Computed values

oxygen vacancy near the Al2SiO5/GaN(0001) interface, 0.8 Å into the amorphous Al2SiO5 from interface 1, the Ga face, (0001), of GaN against Al2SiO5, total charge 0, reaction: the O vacancy + H2 → 2 H on its cations by r2SCAN+rVV10 (remark: one path at one site in one model; not checked against measurements) -> reverse barrier 1.16 eV
bare hexagonal La2O3(0001), reaction MoO2Cl2 → MoO2Cl* + Cl* (dissociative adsorption), 1.20 nm² cell by RPBE//r2SCAN+rVV10 (remark: r2SCAN+rVV10 missed its lab check on barriers; a higher saddle may lie on the way; a lower path may exist; the saddle covers only a later part of the step; the saddle covers only part of the step) -> reverse activation barrier, largest minimum-to-saddle rise 0.79 eV
Ge(111), with one F on each top Ge atom, etch step (*Ge)2GeF2 + Cl2(g) → (*Ge)GeClF2 + *GeCl (Cl2 breaking the Ge-Ge back bond; once the site has reacted with 1 F2), 1.25 nm² cell by r2SCAN+rVV10 (remark: this method missed its lab check on barriers; a lower path may exist; an adsorbed atom starts beneath the surface; other bonds change too) -> reverse barrier 2.10 eV
adsorbate-free In0.5Ga0.5As(110), etch step *InCl2 + Cl2(g) → *InCl2-Cl + Cl (on 1 As and 1 In), where Cl is shared with In (Cl2 splitting its Cl-Cl bond; once the site has reacted with 2 Cl2), 1.46 nm² supercell by HSE06-D3(BJ)//r2SCAN+rVV10 (remark: not checked against measurements; a barrierless path may exist; a lower path may exist; a surface atom is also pulled from its site; the alloy is an ordered stand-in; the reacting atom has left the lattice; the saddle may be that of another motion) -> reverse reaction barrier with an intermediate as the initial state 1.39 eV
GaAs(110), with one OH on each top Ga and one H on each top As, etch step *Ga + *AsH + HF(g) + NH3(g) → *Ga-F + *AsH-H + NH3(g) (HF splitting its H-F bond over Ga and AsH, with NH3 as the proton's relay), 1.35 nm² cell by HSE06-D3(BJ)//r2SCAN+rVV10 (remark: not checked against measurements; other bonds change too; the surface is metastable, as it has a lower form) -> barrier for the reverse step, starting from the adsorbed products 0.46 eV
bare anatase TiO2(001), etch step COF2(g) → COF (on 1 O and 1 Ti) + F (on 1 Ti) (COF2 breaking its C-F bond), 1.28 nm² supercell by HSE06-D3(BJ)//r2SCAN+rVV10 (remark: not checked against measurements; a barrierless path may exist; a higher saddle may lie on the way; the path starts from an adduct; the saddle covers only a later part of the step; the saddle covers only part of the step; the surface is metastable, as it has a lower form) -> reverse barrier 1.03 eV
pristine Ta(110) surface, reaction WF5* → WF4* + F* (further dissociation; following WF6 → WF5* + F*; the grafted W is bonded to four Ta of the surface), 1.23 nm² supercell by rev-vdW-DF2//r2SCAN+rVV10 (remark: not checked against measurements; the starting surface has a lower form) -> reverse barrier 1.20 eV
hydroxylated alpha-Al2O3 (0001) surface with 15.3 bridging OH groups per square nanometre, reaction O-H* + VOCl3 → O-VOCl2* + HCl (first ligand exchange), 1.37 nm² supercell by rev-vdW-DF2//r2SCAN+rVV10 (remark: r2SCAN+rVV10 missed its lab check on barriers; a higher saddle may lie on the way; the saddle covers only a later part of the step; the saddle covers only part of the step) -> ΔE‡_rev (adsorbed products) 0.29 eV
bare siloxane-terminated α-quartz SiO2(0001), reaction BCl3 → BCl2* + Cl* (dissociative adsorption), cell area 1.44 nm² by HSE06-D3(BJ)//r2SCAN+rVV10 with a CCSD(T) cluster correction (remark: r2SCAN+rVV10 missed its lab check on barriers; another bond may react more easily; may be largely strain) -> reverse barrier 0.44 eV
hydroxylated wurtzite ZnO(0001), with 5.6 bridging OH per nm², reaction OH* + EtSH → SEt* + H2O (surface group's replacement), 1.08 nm² cell by RPBE//r2SCAN+rVV10 (remark: not checked against measurements; a higher saddle may lie on the way; the polar slab has an unscreened field; the product isn't quite the equation's; the saddle covers only a later part of the step; the saddle covers only part of the step) -> ΔE‡_rev (adsorbed products) 0.02 eV
V_O near the SiO2/Si0.75Ge0.25(001) interface, Si0.75Ge0.25 strained to Si, 2.0 Å into the amorphous SiO2 from interface 1, total charge +1, reaction: among the atoms of Si-H-Si, a step that breaks Si-H and forms Si-Si and O-H by r2SCAN (remark: one path at one site in one model; a more direct path may be much lower; the products have a lower arrangement; not checked against measurements) -> reverse barrier 1.63 eV
(-111) surface of monoclinic ZrO2, hydroxylated with 4.5 bridging OH per nm², reaction O-Zr(NEt2)3* + H2O → O-Zr(NEt2)2(OH)* + HNEt2 (co-reactant's ligand exchange; following O-H* + Zr(NEt2)4 → O-Zr(NEt2)3* + HNEt2; the grafted Zr is bonded to two O of the surface), cell area 1.33 nm² by HSE06-D3(BJ)//r2SCAN+rVV10 (remark: r2SCAN+rVV10 missed its lab check on barriers; other bonds change too; the barrier may be largely the molecule's release from another site) -> ΔE‡_rev (adsorbed products → TS) 0.94 eV
ScF3(100) at its fivefold site, ligand transfer F* + BCl3 → Cl* + BFCl2, which hands Cl to a top Sc atom (originally bonded to 5 F; already with 2 Cl in place of as many F), 1.62 nm² supercell by ωB97M-V//r2SCAN+rVV10 (remark: r2SCAN+rVV10 missed its lab check on barriers; a higher saddle may lie on the way; other bonds change too; the saddle covers only a later part of the step; the saddle covers only part of the step) -> barrier for the reverse step, starting from the adsorbed products 1.01 eV
Si3≡Si• dangling bond near the HfO2/Si(001) interface, 0.7 Å into the Si from interface 2, the lower (001) face of Si against HfO2, total charge 0, reaction: Si-H → H in one of that atom's back bonds by HSE06 (remark: one path at one site in one model; the products have a lower arrangement; this method missed its lab check) -> reverse barrier 0.04 eV, ΔE_rxn 1.25 eV
clean ZnS(110) in the B3 (zinc-blende) structure, etch step *SH + *SH → *S + H2S(g) (H2S forming from SH and a neighbouring SH; once the site has reacted with 2 HF), 1.22 nm² supercell by r2SCAN+rVV10 (remark: not checked against measurements; a higher saddle may lie on the way; a lower path may exist; the initial surface may have a lower form; the saddle covers only a later part of the step; the saddle covers only part of the step; the saddle may be that of another motion) -> barrier for the reverse step, starting from the adsorbed products 1.94 eV
gallium dangling bond back-bonded to three arsenic atoms near the interface of HfO2 with the (110) surface of GaAs, 1.0 Å into the GaAs from interface 1, the upper (110) face of GaAs against HfO2, total charge 0, reaction: Ga• + H2O → Ga-OH + H by RPBE (remark: one path at one site in one model; the released atom ends up bonded, not free; may include a change elsewhere in the stack; not checked against measurements) -> reverse barrier 1.08 eV